MACE-MPA-0 (machine-learned potential) predicts that GeSn2C3 (P3m1) has a volume of 14.8 Å³/atom.

DFT (LDA) predicts that Sn₄TiS₄Se₆ (P3m1, no. 156) (at p = 4 GPa) has a volume of 20.8 Å³/atom.